DFT results

formula, space group, functional, remark, polycrystalline transverse sound velocity [km/s], Debye temperature derived from elastic moduli [K]
SrAgI2Br, C2, DFT-PBEsol, -, 1.250, 128.4
V₈NiPd intermetallic, "Cmmm, No. 65", DFT-PBEsol, -, 2.154, 310.4
Sc4CuRuAg4, Cmmm, DFT-HSE06, -, 2.284, 291.0
ordered InBr₀.₆I₀.₄, "C2/m, No. 12", DFT-PBEsol, -, 0.942, 95.79
Li₃Nb₃FeOs₂Sn₃, "Imm2, No. 44", DFT-PBEsol, -, 2.831, 380.8
SnGe₂Se₆, "C2/c, No. 15", DFT-PBEsol, -, 1.493, 163.3
SrCa₃Sn₂O₈ (strontium calcium tin oxide), "Pm, No. 6", rigid-ion Morse (force field), -, 3.487, 484.7
YInSiGeO₇, "P1, No. 1", SevenNet-0+D3(BJ) (machine-learned potential), -, 3.114, 440.9
SrMgMnPt2, I-4m2, DFT-HSE06, not the ground state, 1.899, 228.0
Na2Al2PoTe3, Fmm2, PET-MAD-S 1.6 (machine-learned potential), -, 1.327, 142.9
Cs₂ZrBr₅Cl, "Cm, No. 8", DFT-PBEsol, -, 1.118, 114.7
Ta4V2N3, C2/m, PET-OMat-S (machine-learned potential), -, 2.900, 415.6
Ir2PtNi, Pmmm, DFT-PBEsol, -, 2.677, 374.4
KRbI₂BrCl, "P1, No. 1", DFT-PBEsol, -, 1.065, 103.9
AgCuIn₂SeSTe₂, "P1, No. 1", DFT-PBEsol, -, 1.742, 193.5
CsKSb2O4, C2, SevenNet-l3i5+D3(BJ) (machine-learned potential), doubtful: it relaxed to a cell whose proportions differ from the given one's by over 8%, 1.502, 178.2
Ga₃P₂Sb, "Imm2, No. 44", DFT-r2SCAN, -, 3.188, 370.7
Fr₂K₂Br₃Cl, "Pm, No. 6", DFT-PBEsol, -, 1.270, 122.9
YScP2, P4/mmm, DFT-PBEsol, -, 3.970, 481.1
ordered In₀.₈Ga₀.₂P, "I4̄, No. 82", DFT-PBEsol, -, 2.752, 315.5
Mn₂FeCoAl₈ intermetallic, "I4/mmm, No. 139", MACE-MPA-0 (machine-learned potential), -, 4.303, 609.3
Mg₂ZnC₃N₆, "C2/m, No. 12", PET-OMat-S (machine-learned potential), -, 3.170, 475.8
MgCd₂BeTe₄ (magnesium cadmium beryllium telluride), "Pm, No. 6", DFT-PBEsol, -, 1.757, 187.6
MgHg₂Te₃ (magnesium mercury telluride), "Cmc2₁, No. 36", WC, -, 1.341, 138.2
In₂BiSb (indium bismuth antimonide), "P4̄m2, No. 115", DFT-PBEsol, -, 1.618, 162.7
ordered Mo₀.₅W₀.₅Pt₄, "P4/m, No. 83", EAM (force field), -, 1.476, 200.1
Cd2Mg2HgZnS6, Cm, SevenNet-0 (machine-learned potential), -, 2.100, 242.6
Ba₂SrPbTeS₃, "Pm, No. 6", DFT-PBEsol, -, 2.073, 218.0
Pb₂HfTiO₆ (lead hafnium titanium oxide), "Cm, No. 8", MACE-MPA-0 (machine-learned potential), -, 2.216, 301.5
MgScAlHfN₄, "P2/m, No. 10", PET-OMAD-S (machine-learned potential), -, 4.731, 715.6
TaNb₅N₆ (tantalum niobium nitride), "P6̄, No. 174", DFT-HSE06, -, 4.690, 691.5
Ti₃Pb intermetallic, "Cmcm, No. 63", DFT-PBEsol, -, 2.020, 259.2